We ran HISS on the oxygen-vacancy–sulfur complex near the interface of o-Hf<sub>0.5</sub>Zr<sub>0.5</sub>O<sub>2</sub>(100) grown on a-SiO<sub>2</sub> (orthorhombic Hf<sub>0.5</sub>Zr<sub>0.5</sub>O<sub>2</sub> side, distance to interface 1 = 0.3 Å) (remark: one site in one model; a metastable level in HSE06; the defect moves or rebonds away from this site; includes a wider rearrangement of the stack; its depth differs with its charge; the same calculation in HSE06 missed its lab check) and found that its transition level above valence band of orthorhombic Hf0.5Zr0.5O2 (+4/+3) is 4.06 eV.